First-principles data

At the LAK on r²SCAN geometries level, an O atom (bonded to 2 In and 1 Zn; 2.97 Å from the defect) at an O vacancy (charge +2; the missing O was bonded to 1 In and 3 Zn; nearest metals Zn at 2.5 Å, In at 2.8 Å, Zn at 2.9 Å, Zn at 3.0 Å and Zn at 3.1 Å) in amorphous indium zinc oxide with an atomic In:Zn ratio of 1:2 (remark: such values missed their lab check; a learned potential made the glass) shows a nuclear quadrupole coupling constant C_Q of ¹⁷O of 3.36 MHz.
At the HSE06 on r²SCAN geometries level, an O atom (bonded to 2 Ga and 1 Zn at 1.83 to 1.95 Å) (the higher in coupling of 2 such) in amorphous gallium zinc oxide with an atomic Ga:Zn ratio of 1:1 (melt-quench model no. 3, without defects) (remark: such values missed their lab check; a learned potential made the glass) shows a nuclear quadrupole coupling constant C_Q of ¹⁷O of 5.31 MHz.
According to LAK on r²SCAN geometries, an O atom (bonded to 2 In, 1 Ga and 1 Zn; 3.38 Å from the defect) at an O vacancy holding one H (charge +1; as H on metal; the missing O was bonded to 2 In, 1 Ga and 1 Zn; nearest metals Ga at 1.8 Å, Zn at 2.1 Å, In at 2.2 Å, In at 2.5 Å and In at 3.4 Å) in amorphous In-Ga-Zn oxide (In:Ga:Zn = 3:2:1) (remark: such values missed their lab check; a learned potential made the glass) has a nuclear quadrupole coupling constant C_Q of ¹⁷O of 1.43 MHz.
According to LAK on r²SCAN geometries, an O atom (bonded to 3 In and 1 Zn; 3.67 Å from the defect) at an O vacancy with one H 4.2 Å away (charge -1; as H on metal; the missing O was bonded to 1 In and 2 Ga; the metals nearest to the vacant site are Zn at 1.7 Å, In at 1.8 Å, In at 2.3 Å, In at 2.4 Å and Ga at 3.5 Å) in a-InGaZnO (In:Ga:Zn = 4:1:1) (remark: such values missed their lab check; a learned potential made the glass; metals trap two of the electrons, and in HSE06 such forms are almost never as stable as charge +1) has a nuclear quadrupole coupling constant C_Q of ¹⁷O of 1.97 MHz.
According to r2SCAN meta-GGA, an O atom (bonded to 3 Ga; 2.77 Å from the defect) at an O vacancy holding one H (charge +1; as H on metal; the missing O was bonded to 2 Ga and 1 Zn; nearest metals Zn at 1.9 Å, Ga at 2.0 Å, Ga at 2.5 Å, Ga at 3.1 Å and Ga at 3.2 Å) in amorphous gallium zinc oxide with an atomic Ga:Zn ratio of 2:1 (remark: such values missed their lab check; a learned potential made the glass) has a nuclear quadrupole coupling constant C_Q of ¹⁷O of 6.65 MHz and an EFG asymmetry parameter η of 0.31.
According to r2SCAN meta-GGA, an O atom (bonded to 3 In and 1 Ga; 3.78 Å from the defect) at an O vacancy holding one H (charge -1; as H on metal; the missing O was bonded to 1 In and 2 Ga; nearest metals Ga at 1.8 Å, Ga at 2.0 Å, In at 2.4 Å, Ga at 2.8 Å and In at 3.1 Å) in amorphous In-Ga oxide (In:Ga = 2:1) (remark: such values missed their lab check; a learned potential made the glass; it may ionize in a larger cell; metals trap two of the electrons, and in HSE06 such forms are almost never as stable as charge +1) has a nuclear quadrupole coupling constant C_Q of ¹⁷O of -2.07 MHz and an EFG asymmetry parameter η of 0.69.
At the LAK on r²SCAN geometries level, an O atom (bonded to 3 Zn; 2.99 Å from the defect) at interstitial H (charge +1; as a hydroxyl; nearest metals Zn at 2.3 Å, Zn at 2.4 Å, Ga at 2.6 Å, Zn at 2.7 Å and Zn at 3.1 Å) in amorphous gallium zinc oxide with an atomic Ga:Zn ratio of 1:2 (remark: such values missed their lab check; a learned potential made the glass; includes a lasting rearrangement of the glass; the sign means little, as η is near 1) shows a nuclear quadrupole coupling constant C_Q of ¹⁷O of 4.42 MHz.
According to HSE06 on r²SCAN geometries, an O atom (bonded to 3 In at 2.01 to 2.20 Å) in amorphous In-Ga oxide (In:Ga = 3:1) (defect-free, quenched sample 5) (remark: such values missed their lab check; a learned potential made the glass) has a nuclear quadrupole coupling constant C_Q of ¹⁷O of 5.01 MHz.